Simulation summary

Within rev-vdW-DF2, O on S's site in free-standing monolayer 2H-MoS2 is found to have a most stable charge state for E_F at midgap of 0.00 e.

W-site Au in free-standing 2H-WS2 single layer was studied in dielectric-dependent range-separated hybrid r2SCAN, where its most stable charge state for E_F at midgap equals 0.00 e, its largest stable q (signed) equals 1 e and its lowest thermodynamically stable charge state equals -1 e.

Within r2SCAN+rVV10, free-standing 1T-ZrS2 monolayer with S at the Zr site is found to have a most stable charge state for E_F at midgap of 0.00 e.

Se-site Fe in free-standing 2H-WSe2 single layer was studied in r2SCAN+rVV10, where its most stable charge state for E_F at midgap equals 0.00 e.

I on S's site in free-standing monolayer 1T-HfS2 was studied in dielectric-dependent range-separated hybrid r2SCAN, where its most stable charge state for E_F at midgap equals 1 e, its largest stable q (signed) equals 1 e and its lowest thermodynamically stable charge state equals 0.00 e.

Within rev-vdW-DF2, interstitial Se inside the layer in free-standing monolayer 1T-PtSe2 (remark: a further charge may be stable) is found to have a most stable charge state for E_F at midgap of 0.00 e.

Bi substitutional at the In site of freestanding single-layer InSe was studied in r2SCAN+rVV10, where its most stable charge state for E_F at midgap equals 0.00 e.

Within r2SCAN+rVV10, P-for-N substitution in a suspended h-BN monolayer is found to have a most stable charge state for E_F at midgap of 0.00 e.